* CaPdY (C2/m, no. 12): r²SCAN elastic constant C$_{11}$ 86.5 GPa, elastic constant C$_{12}$ 35.3 GPa, elastic constant C$_{13}$ 31.1 GPa, elastic constant C$_{22}$ 86.7 GPa, elastic constant C$_{23}$ 33.2 GPa, elastic constant C$_{33}$ 67.1 GPa